DFT (PBEsol) run on TiN (space group Fm-3m), randomly placed F atoms on N sites, 12.0 per 100 lattice sites, or 24% of the N sites finished: shortest F–F distance = 2.12 angstrom, closest F···N contact = 2.32 angstrom, closest F···Ti contact = 1.93 angstrom, shortest N–N distance = 2.81 angstrom, closest N···Ti contact = 1.90 angstrom, shortest Ti–Ti distance = 2.47 angstrom